DFT results

SrPd2Zn2 (I4/mmm), (112) surface; r²SCAN; γ_surf: 0.90 J m-2
Hf2NbGe2 (P4/mbm), (100) surface; r²SCAN; γ_surf: 2.18 J m-2
Ag2HgGeTeS3 (0 1 0) surface (Cm); r²SCAN; γ_surf: 0.31 J m-2
Nb4ReAl3 (1 1 0) surface (I4/mcm); r²SCAN; γ_surf: 2.37 J m-2
Ni2In3 (0001) surface (P-3m1), spin polarisation off; r²SCAN; γ_surf: 1.21 J m-2
Fe5Ga3 (1 0 1) surface (Fmm2); r²SCAN; γ_surf: 1.49 J m-2
CaCu6In6 (Immm), (001) surface; r²SCAN; γ_surf: 0.91 J m-2
Ba2GeSe4 (P21/m), (11-2) surface; r²SCAN+rVV10; γ_surf: 0.47 J m-2
Pd3Ag2S (2 1 1) surface (P4_132); r²SCAN; γ_surf: 0.95 J m-2
face-centered cubic thallium (0 0 1) surface; r²SCAN; γ_surf: 0.37 J m-2; vs measured: Tl (phase not stated): mean surface energy 0.562 J/m² (525 to 559 K)
CuAlGeTe4 (1 1 2) surface (I-4); r²SCAN+rVV10 (remark: may be polar); γ_surf: 0.56 J m-2
MgZr8 (2 0 1) surface (Cmcm); GGA-PBEsol; γ_surf: 1.82 J m-2
BeSiSb2 (I-42d), (001) surface; r²SCAN+rVV10; γ_surf: 1.08 J m-2
tantalum phosphide (1 0 5) surface (I4_1md); r²SCAN; γ_surf: 2.57 J m-2
ZnPtF6 (01-12) surface (R-3); r²SCAN+rVV10; γ_surf: 0.56 J m-2
tetraarsenic trisulfide (11-23) surface (R-3m); r²SCAN+rVV10 (remark: perhaps lowered by a distortion); γ_surf: 0.47 J m-2
NiOsSb4 (C2/m), (110) surface, no spin; r²SCAN+rVV10; γ_surf: 1.04 J m-2
La8Sc7IrO24 (1 1 -1) surface (P-1); r²SCAN; γ_surf: 1.38 J m-2
Zr2ZnGa2 (2 2 1) surface (P4/mbm); r²SCAN; γ_surf: 1.77 J m-2
Ti2NbZn (1 0 0) surface (Fm-3m); r²SCAN; γ_surf: 2.07 J m-2
Ca3Au4 (14-50) surface (R-3); r²SCAN; γ_surf: 0.72 J m-2
NaSiP (0001) surface (P6_3mc); r²SCAN+rVV10; γ_surf: 0.70 J m-2
ZrTi2N (1 1 0) surface (Cmmm); r²SCAN; γ_surf: 2.38 J m-2
Sc2OsZn (1 1 1) surface (Fm-3m); r²SCAN; γ_surf: 1.63 J m-2